Computed values

r2SCAN+rVV10 predicts that a surface O atom (bonded to Si, and to C of the adsorbate; 2.1 Å below the adsorbate-free surface's top heavy atom) beside reacted butanal (inserted into a surface Si-O bond) on amorphous SiO2 with 4.1 F per nm² (coverage 0.69 per nm²) (remark: one small patch, and a learned potential made the glass; the surface is metastable, as it has a lower form; other products may be lower) has an oxygen–silicon bond length of 1.61 Å and a d(O–C_ads) of 1.41 Å.